Calculated properties

a-Hf-Al-O-N (cation ratio Hf:Al = 64:36, N/(N+O) = 0.21) was studied in r2SCAN+rVV10 (remark: a learned potential made the glass), where its harmonic heat capacity (100 K) equals 0.123 J/(g K), its harmonic heat capacity (150 K) equals 0.187 J/(g K), its harmonic heat capacity (200 K) equals 0.241 J/(g K), its harmonic heat capacity (250 K) equals 0.284 J/(g K), its harmonic heat capacity (300 K) equals 0.316 J/(g K) and its harmonic heat capacity (400 K) equals 0.359 J/(g K). Within r2SCAN+rVV10, a-Si-B-Y-Al-O-N (cation ratio Si:B:Y:Al = 62:17:11:10, N/(N+O) = 0.2) (remark: a learned potential made the glass) is found to have a harmonic heat capacity (100 K) of 0.229 J/(g K), a harmonic heat capacity (150 K) of 0.370 J/(g K), a harmonic heat capacity (200 K) of 0.492 J/(g K), a harmonic heat capacity (250 K) of 0.594 J/(g K), a harmonic heat capacity (300 K) of 0.681 J/(g K) and a harmonic heat capacity (400 K) of 0.812 J/(g K).